Simulation summary

Calculations on the reaction Ti(NMe2)4 → C8H23N4Ti* + H* (by C-H scission; Ti(NMe2)4 = tetrakis(dimethylamido)titanium) on clean (0001) facet of Ru (A = 1.01 nm² per cell) with r2SCAN+rVV10 (remark: crowded by its periodic images) yield a d_TS(C–H) of the bond cleaved in the reaction of 1.52 Å, a lower bound on the magnitude of the imaginary vibrational frequency at the transition state of 956 cm-1 and a ZPE(TS) − ZPE(separated reactants) of -0.10 eV.
Calculations on the reaction Hacac → C5H7O2* + H* (by C-H scission; Hacac = acetylacetone (enol)) on bare W(110) (1.13 nm² cell) with r2SCAN+rVV10 yield a d_TS(C–H) of the bond cleaved in the reaction of 1.46 Å, a lower bound on the magnitude of the imaginary vibrational frequency at the transition state of 953 cm-1 and a ZPE(TS) − ZPE(separated reactants) of -0.18 eV.